rhombohedral ZrSiC2 in R3m
functional: PBE
remark: doubtful: it includes the strain energy of another functional's geometry
enthalpy of formation: 0.3 eV atom⁻¹

TaMoCAs in P3m1
functional: AM05
enthalpy of formation: -0.2 eV atom⁻¹

GaIn2 in Fm-3m
functional: PBE
enthalpy of formation: 0.0 eV atom⁻¹

tetragonal Ti3HfC4 in P4/mmm
functional: PET-MAD-S 1.6 (machine-learned potential)
enthalpy of formation: -1.0 eV atom⁻¹

tetragonal VSi3 in I4/mmm
functional: PBEsol
enthalpy of formation: 0.0 eV atom⁻¹

tetragonal HfZr2CN2 in I4/mmm
functional: MACE-MPA-0 (machine-learned potential)
enthalpy of formation: -1.6 eV atom⁻¹

cubic In2Au in Fm-3m
functional: revTPSS
enthalpy of formation: -0.2 eV atom⁻¹
experiment: formation enthalpy -18 kcal/mol (298.15 K)

YScP2O8 in I-4m2
functional: PBEsol
enthalpy of formation: -3.1 eV atom⁻¹

Fe2ZrSi2 in I4/mmm
functional: PBEsol
enthalpy of formation: -0.7 eV atom⁻¹

tetragonal Ga3PN2 in I-4m2
functional: LDA
remark: doubtful: it includes the strain energy of another functional's geometry
enthalpy of formation: -0.4 eV atom⁻¹

rhombohedral LuAsO3 in R-3c
functional: SevenNet-l3i5 (machine-learned potential)
enthalpy of formation: -2.1 eV atom⁻¹

cubic ReFe3Ti4 in Im-3m
functional: PBEsol
enthalpy of formation: -0.4 eV atom⁻¹